First-principles data

cubic BN, C(B)-H(i), in the q = -2 charge state
functional: DFT (r2SCAN)
remark: such values missed their lab check, which had only other elements
B 1s binding energy shift relative to defect-free bulk in the initial-state approximation (single atom 1.8 Å from the defect centre): -2.74 eV
B 1s binding-energy shift from the defect-free crystal in the initial-state approximation (average of 2 atoms 2.6 Å from the defect center, 3rd highest shift of 3 distinct groups at that distance): -1.96 eV
initial-state B 1s core-level binding-energy shift relative to the perfect crystal, averaged over 2 atoms 2.6 Å from the defect center (2nd highest value among 3 site types at that distance): -1.06 eV
initial-state ΔEB(B 1s), defective minus perfect crystal, for a single atom 2.6 Å from the defect centre (highest signed value of 3 site types there): -1.01 eV
B 1s BE(defective) − BE(pristine), initial state only, 2-atom mean for the lower-valued of 2 kinds of site at 2.7 Å from the defect centre: -1.55 eV
B 1s BE shift vs. defect-free bulk in the initial-state approximation (single atom 2.7 Å from the defect centre, higher-valued of 2 environments at this distance): -1.41 eV